{"formula": "gas-phase reaction PH2(tBu) + H2O → PH(tBu)(OH) + H2", "xc": "r2SCAN-D4//PBE0-D3(BJ)", "remark": "not checked against measurements; the barrier from the reactants' complex may be much higher", "Δ‡H (one step, 298 K, from separated reactants) [kJ/mol]": 236.5}
{"formula": "monoclinic P21/c HfO2 with 6.25% cation-site Cd doping and 3.12% of O sites vacant for charge compensation", "case": "zero stress, one Hf30Cd2O62 special quasirandom structure (SQS)", "xc": "r²SCAN", "remark": "not checked against measurements", "relative energy (polar Pca2_1 phase = 0) [meV per formula unit]": -48.8}
{"formula": "gaseous SeO2F2", "case": "name: difluorodioxoselenium", "xc": "ωB97M-V//ωB97X-D3(BJ)", "remark": "not checked against measurements", "IE_v [eV]": 13.21, "IP_ad [eV]": 12.63, "vertical EA [eV]": 0.86, "anion vertical detachment energy [eV]": 5.01}
{"formula": "free-standing monolayer GeSe (puckered)", "xc": "r2SCAN+rVV10+SOC", "remark": "such values missed their lab check", "absolute valence band edge energy on the vacuum scale [eV]": -4.97}
{"formula": "perovskite-phase SrHfO3 with 1 scandium substituted for hafnium and 1 hydrogen interstitial for every 8 formula units", "case": "lowest-energy config. found, stress = 0, SG P1, pseudocubic a ≤ b ≤ c", "xc": "LDA", "remark": "not checked against measurements; includes local shifts around the defects", "average Hf polar off-centering along a [Å]": 0.009, "average polar shift of Hf in the b direction [Å]": 0.003, "mean Hf polar displacement ⟨uc⟩ [Å]": 0.014, "polarization estimated from nominal ionic charges [μC cm⁻²]": 2.5}
{"formula": "CH3NH2* dissociation to CH3NH* + H* over ε-TaN(10-11) with N termination", "xc": "rev-vdW-DF2", "remark": "this method missed its lab check", "forward activation barrier from the adsorbed reactant [eV]": 0.83, "transition-state energy referenced to the vapour-phase reactant [eV]": -1.06}
{"formula": "PtSi thermal ALD (PtF6 → Si2H6 pulse sequence) on PtSi(011) (Si-terminated, b < a < c)", "case": "doses: 10 Pa for 2 s then 100 Pa for 10 s, with 5 s purges", "xc": "a mean-field microkinetic model on rev-vdW-DF2 (worse than guessing on published processes)", "remark": "this model missed its lab check; some by-products' volatility is assumed; saturation is unsure, as dense layers rebuild the surface; by-products leave only because the model's crowding weakens their binding; self-limited growth; the amount may depend on the film's assumed reach; the outcome rests on a by-product's vapour pressure, which is very unsure", "net growth per cycle (GPC) of Pt at 100 °C [atoms/nm²]": 0.84, "net growth per cycle (GPC) of Si at 100 °C [atoms/nm²]": 0.61}
{"formula": "tetragonal (P42/nmc) HfO2 with Zr on 75% of the cation sites, with the dopants filling adjacent cation planes in turn, normal to the polar phase's a axis", "case": "stress-free, Zr24Hf8O64 cell", "xc": "r2SCAN+rVV10", "average volume per cation [Å³]": 33.42}
{"formula": "decomposition of adsorbed Al(N(CH3)2)F to adsorbed AlF and N(CH3)2 on the Al/Co termination of CoAl(110)", "xc": "harmonic transition-state theory on optB88-vdW//rev-vdW-DF2", "remark": "the same calculation in rev-vdW-DF2 missed its lab check on barriers", "log10 of the forward rate constant in s⁻¹ at 200 °C": 6.3, "log10 of the forward rate constant in s⁻¹ at 300 °C": 7.3, "log10 of the forward rate constant in s⁻¹ at 400 °C": 8.1, "300 °C reverse rate constant per site at unit coverages, log10(k/s⁻¹)": 9.6}
{"formula": "CuAu-I ordered InGaAs2", "sg": "P-4m2", "case": "Si on Ga's site next to interstitial H, In and Ga in alternate (001) planes (the real alloy is mostly random), charge 0, atom: As with 1 Ga at 2.47 Å, 2 In at 2.62 Å and 1 Si at 2.95 Å, 2.9 Å from the defect", "xc": "r²SCAN", "QTAIM atomic charge of As in the ground state [e]": -0.65, "shift in the QTAIM atomic charge of As from its value in the defect-free crystal [e]": 0.04}
{"formula": "COH* dissociation into OH* and C* on the Si-terminated CoSi2(111) surface", "xc": "harmonic transition-state theory on rev-vdW-DF2", "remark": "this method missed its lab check on barriers", "log10 of the forward rate constant in s⁻¹ at 200 °C": 3.0, "log10 of the forward rate constant in s⁻¹ at 300 °C": 4.7, "log10 of the forward rate constant in s⁻¹ at 400 °C": 5.9}
{"formula": "gas-phase reaction SiH → Si + H", "xc": "a collision-limit estimate on r2SCAN-D4//PBE0-D3(BJ)", "remark": "not checked against measurements", "maximum possible log10 k∞ at 200 °C, k∞ in s⁻¹": -17.4, "maximum possible log10 k∞ at 300 °C, k∞ in s⁻¹": -11.7, "maximum possible log10 k∞ at 400 °C, k∞ in s⁻¹": -7.7}
{"formula": "Pt solute at the CSL-matched Cu(111)‖Ru(0001) interface", "case": "areal solute density 1/0.72 nm⁻², commensurate 13:12 surface cells, θ = 16.1°, ε(Ru) = -2.7%, -2.7%", "xc": "GGA-PBEsol", "remark": "the same calculation in r2SCAN missed its lab check; an idealized interface, with no sites tried inside the Ru; the conductor would break within itself first", "free-surface minus interface segregation energy per solute atom (Rice-Wang, negative = embrittling), with the solute on the Ru fracture surface [eV]": 1.16}
{"formula": "amorphous multicomponent oxide with In, Ga and Zn cations in a mole ratio of 3:1:2", "case": "metal with a share of the trapped electrons at an O vacancy (charge 0)", "xc": "LAK ΔSCF on r2SCAN geometries", "remark": "not checked against measurements; a learned potential made the glass; some sites include a lasting rearrangement of the glass", "average Ga 2p chemical shift at 5 gallium sites from the mean gallium binding energy in the defect-free film [eV]": -0.32, "Ga 2p binding energy minus its mean value in the defect-free film (minimum over 5 Ga sites) [eV]": -0.58, "shift in Ga 2p core-electron binding energy (ΔCEBE) from the Ga average of the film without defects, maximum of 5 gallium sites [eV]": -0.14, "dispersion (1 s.d.) of gallium 2p core-level shifts among the 5 such sites occupied by gallium [eV]": 0.21}
{"formula": "amorphous SiO2 with 4.1 OH/nm²", "case": "tetraisopropoxohafnium adsorbed on a full inhibitor layer of (dimethylamino)trimethylsilane (bound by SiMe3(NMe2) + H* → SiC3H9* + C2H7N; 2.8 per nm²), 1.45 nm² periodic slab model", "xc": "optB88-vdW//r2SCAN+rVV10", "remark": "not checked against measurements; one patch of a glass that a learned potential made; the slab has a lower form", "adsorption energy of the intact molecule, negative when bound [eV]": -1.18}
{"formula": "amorphous multicomponent oxide with In, Ga and Zn cations in a mole ratio of 1:4:1", "case": "O atom (bonded to 2 Ga and 1 Zn at 1.88 to 1.91 Å), quenched sample no. 2, free of defects", "xc": "HSE06 on r2SCAN geometries", "remark": "such values missed their lab check; a learned potential made the glass", "¹⁷O C_Q [MHz]": 6.30}
{"formula": "(001) SrTiO3/BaTiO3 perovskite SL", "case": "3 and 1 cation planes in turn, stress-free, space group Pc, pseudocubic axes a ≤ b", "xc": "LDA", "remark": "not checked against measurements; the cell is polar, so this may be a frozen ferroelectric's response; its symmetry isn't settled; omits the quantum motion that keeps real SrTiO3 non-polar", "polarization estimated from nominal ionic charges [μC cm⁻²]": 9.2}
{"formula": "amorphous InGaZnO4 quenched at 3 K/ps", "case": "O atom (bonded to 1 In, 1 Ga and 2 Zn; 3.17 Å from the defect) at interstitial H (charge -1; as a hydroxyl; nearest metals Ga at 2.4 Å, Zn at 2.5 Å, Ga at 2.5 Å, Zn at 2.7 Å and Zn at 2.8 Å)", "xc": "HSE06 on r2SCAN geometries", "remark": "such values missed their lab check; a learned potential made the glass; it may ionize in a larger cell; metals trap two of the electrons, and in HSE06 such forms are almost never as stable as charge +1; includes a lasting rearrangement of the glass", "¹⁷O C_Q [MHz]": 1.76}
{"formula": "CH3CH adsorbed on Si-terminated tetragonal WSi2(112)", "xc": "RPBE//rev-vdW-DF2", "remark": "the same calculation in rev-vdW-DF2 missed its lab check; the surface itself rearranges", "formation energy with CH4(g) and H2(g) as reference states [eV]": 1.80}
{"formula": "gas-phase dissociative ionization e⁻ + SiMe2Cl2 → SiMeCl2 + CH3⁺ + 2 e⁻", "xc": "r2SCAN-D4//ωB97X-D3(BJ)", "remark": "not checked against measurements", "reaction threshold energy from thermochemistry at 0 K [eV]": 13.81}
{"formula": "gas-phase dissociative electron attachment e⁻ + GaHMe → GaH⁻ + CH3", "xc": "r2SCAN-D4//ωB97X-D3(BJ)", "remark": "not checked against measurements", "reaction threshold energy from thermochemistry at 0 K [eV]": 1.21}
{"formula": "the gas-phase dissociation NiCl2(NMe3)⁺ (in loosely held pieces) → NiCl2⁺ + NMe3", "xc": "ωB97M-V//ωB97X-D3(BJ)", "remark": "not checked against measurements; a ground state's spin is unsure; spin-contaminated", "D(0 K) [eV]": 3.96}
{"formula": "Rh(EtCp) adsorbed on Rh(111)", "xc": "rev-vdW-DF2", "Bader charge on the adsorbate (net) [e]": 0.26, "ΔΦ upon adsorption (1 adsorbate per 1.01 nm²) [eV]": -1.16, "harmonic ν_max of the adsorbate [1/cm]": 3154}
{"formula": "O-precovered Mo(110) (θ = 0.5 ML, threefold hollows, 2×1 structure)", "case": "reaction Mo(CO)6 → Mo(CO)5* + CO*, 1.12 nm² periodic slab model", "xc": "r2SCAN+rVV10", "remark": "not checked against measurements", "reaction energy to the adsorbed products, relative to the separated reactants [eV]": -1.22}